We ran ωB97X-D3(BJ) on the gas-phase reaction MoH2Cp2 + cyclo[OSiH2OSiH2OSiH2] → MoH(OSiH2OSiH2OSiH3)Cp2 (second reactant: a molecular model of a siloxane ring of three Si; surface modeled: silica) and found that its Mo-H distance (broken bond, in the product) is 3.89 Å, its Mo-H Mayer bond order (broken bond, in the product) is 0.00, its Mo-O distance (new bond in the product) is 2.08 Å, its Mo-O Mayer bond order (new bond in the product) is 0.57, its Si-H distance (new bond in the product) is 1.48 Å and its Si-H Mayer bond order (new bond in the product) is 0.93.